DFT results

Compound & Symmetry & Case & Method & Remark & Result \\
\hline
(11$\bar{2}$0) TlMnSbI$_6$ surface & P312, no. 149 & 15.0 Å slab & HISS & - & calculated E$_g$ 3.25 eV \\
MnAu$_2$Ag$_6$ & C2/m, no. 12 & - & PBEsol & - & lowest optical phonon frequency at Γ (imaginary shown as negative) 75.01 cm^-1 \\
NbV$_2$W$_9$ & Immm, no. 71 & - & r2SCAN+SOC & - & volume 15.6 Å³ per atom \\
Hf$_3$B$_2$Bi & P6$_3$/mmc, no. 194 & - & LDA & doubtful & density of states N(E) averaged over approximately E$_F$ ± 0.4 eV 0.419 states/eV per atom \\
CrIr & P4/mmm & (101) surface, 6.4 Å film & PBEsol & doubtful & density of states N(E) averaged over approximately E$_F$ ± 0.2 eV 1.195 states/eV per atom; spin polarisation near the Fermi level -1.07 %; maximum local spin moment 1.482 Bohr magnetons \\
(10$\bar{1}$0) Mg$_2$PdGa$_3$ surface & P6$_3$/mmc, no. 194 & 13.6 Å slab & r2SCAN+D3(BJ) & - & density of states N(E) averaged over approximately E$_F$ ± 0.2 eV 0.248 states/eV per atom \\
WRhPt$_{14}$ & P4/mmm, no. 123 & neutral W$_{Pt}$ (site 4 of 5), 32-atom host supercell, chemical potentials taken from the elemental phases & PET-OMat-S (machine-learned potential) & - & E$_f$ -1.22 eV \\
FePd$_3$Au & C2/c, no. 15 & - & PBEsol & - & volume 14.6 Å³ per atom \\
Na3Cu2SbO6 & C2/m & Ga substituting for Cu, 1 in 6 & r2SCAN+D4 & not the ground state & total magnetization of the cell 4 Bohr magnetons; maximum local spin moment 0.591 Bohr magnetons \\
β-GaS & P63/mmc & Pb substituting for S, 1 in 16 & HSE06+D3(BJ) & doubtful & total magnetization of the cell 0.500 Bohr magnetons; maximum local spin moment 0.120 Bohr magnetons \\
HfSe3 & - & I substituting for Se (3-fold site) in a sheet, 1 in 48 & r2SCAN & doubtful & ΔE$_{sub}$ 0.48 eV \\
Sc$_5$SiS$_4$ & I4/m, no. 87 & - & PBEsol & - & volume 17.6 Å³ per atom \\